Calculated properties

Fe3Co2Ni (11-20) [#156], d_slab = 7.3 Å by LDA (remark: not the ground state) => density of states within about 0.2 eV of the Fermi level 1.287 states/eV per atom, spin polarisation near the Fermi level -44.28 %, largest spin moment on one atom 2.982 μB
LaGaSe2 [C2], neutral Se-on-Ga antisite, 32-atom cell by optPBE-vdW => theoretical gap between filled and empty levels 0.000 eV
ThPt4Ge12 [Im-3], neutral Ge vacancy, 34-atom cell by PBEsol => density of states within about 0.4 eV of the Fermi level 0.406 states/eV per atom
ordered Sn0.125Ge0.875Se0.375Te0.625 [#6], neutral germanium vacancy (V_{Ge}) (site 1 of 7), periodic cell with 32 atoms by r2SCAN => theoretical widest gap near the Fermi level 0.469 eV, theoretical gap between filled and empty levels 0.000 eV
W4MoO12 [#139] by PBEsol => density of states within about 0.4 eV of the Fermi level 0.378 states/eV per atom, spin polarisation near the Fermi level -12.67 %, largest spin moment on one atom 0.924 μB
K3RbAl4As4O2 [P1] by HSE06 => theoretical band gap 2.68 eV
Sc4Ru3Si [P4/mmm], neutral O interstitial, 32-atom cell, from the pure elements by r2SCAN+D3(BJ)-ATM => defect formation energy -3.56 eV
CaPtP [#26] by r2SCAN => volume 19.7 Å³/atom
Mn6CN2 [#162] by PBEsol => bulk modulus 249 GPa
Lu2Cu2O5 [#12] by N12 => theoretical band gap 0.00 eV
Si4C3Ge [Amm2], Sb substituting for Ge, 1 in 4 by MS2 => density of states within about 0.4 eV of the Fermi level 0.091 states/eV per atom
MnPd5S [#123], magnesium atom occupying a manganese lattice site (Mg_{Mn}), 1 out of 4 by r2SCAN => substitution energy -0.62 eV
Hf6ZrN7 [#12], sulfur atom occupying a nitrogen lattice site (S_{N}) (site 3 of 4), 1 out of 21 by PBEsol => substitution energy 2.57 eV
Sr2B2S5 [P1], neutral S interstitial, 36-atom cell by HISS => theoretical widest gap near the Fermi level 4.007 eV, theoretical gap between filled and empty levels 4.007 eV
MnP-type tungsten phosphide (010), d_slab = 4.8 Å by PBEsol => surface energy 2.29 J/m2
BaVS2O8 [#148], neutral sulfur vacancy (Vac_{S}), supercell size: 36 atoms, reference: pure elements by HSE06 => defect formation energy 3.12 eV
ordered YPt2In0.5Ga0.5 [#164], zinc atom occupying a platinum lattice site (Zn_{Pt}) (next to 3 Ga, 4 Pt and 4 Y), 25% Zn doping by r2SCAN => density of states within about 0.4 eV of the Fermi level 0.398 states/eV per atom
Y6ZnSe5 [#12], neutral antisite zinc on the selenium sublattice (Zn_{Se}) (site 3 of 3), supercell size: 36 atoms, reference: pure elements by MACE-MPA-0 (machine-learned potential) => defect formation energy 3.18 eV
G-phase MnAl12, cobalt atom occupying a manganese lattice site (Co_{Mn}), 1 out of 4 by r2SCAN+rVV10 => substitution energy 0.04 eV
ordered PbSn4Se2.5Te2.5 [#1], neutral tellurium vacancy (V_{Te}) (site 3 of 5), supercell size: 40 atoms, reference: pure elements by r2SCAN => defect formation energy 1.85 eV
Sc4AgCu2Zn [#166], cadmium atom occupying a copper lattice site (Cd_{Cu}), 1 out of 8 by r2SCAN => lattice constant a 4.698 Å, lattice constant c 23.11 Å, mean distance from the doped site to its 14 nearest neighbours 3.112 Å, change in volume per atom 1.615 %
AuO (110) [#14], d_slab = 14.0 Å by LDA (remark: doubtful: it includes the strain energy of another functional's geometry) => surface energy 1.26 J/m2
ZrSnTe4 [#36], atomically thin sheet, 2 layers thick by MS-B86bl => theoretical smallest direct gap 0.546 eV
La6Ru2Zn [#12] by BEEF-vdW (remark: doubtful: it includes the strain energy of another functional's geometry) => energy of formation -0.23 eV/atom